Ru5Sn7 [I4mm], In substituting for Sn (site 3 of 3), 1 in 21; TASK; density of states within about 0.4 eV of the Fermi energy: 0.611 states/eV per atom
Ca3ZnAl3Sn2 intermetallic [P31m], point defect Sb(Sn), 1 in every 12 substituted; BEEF-vdW (remark: doubtful: it includes the strain energy of another functional's geometry); ΔE_sub: -0.47 eV
hafnium titanium germanide Hf3Ti2Ge3 [P6_3/mcm], point defect Bi(Ge), 1 in every 12 substituted; GAM; density of states within about 0.4 eV of the Fermi energy: 0.615 states/eV per atom
RuRh2Pt intermetallic [I4/mmm]; r²SCAN+SOC (remark: doubtful: it includes the strain energy of another functional's geometry); enthalpy of formation: -0.01 eV per atom